crystal, symmetry, system, theory, surface energy [J/m2]
Ba3Si6O12N2 (021), "Cm, no. 8", -, r²SCAN, 0.86
Mg3Te2Se, Cc, (010) surface, r2SCAN+rVV10, 0.51
Nb5Ge3B (001), "I4/mcm, no. 140", -, r²SCAN, 1.42
iron nitride (Fe4N3), "I4/mmm, no. 139", (100) slab, r²SCAN, 1.20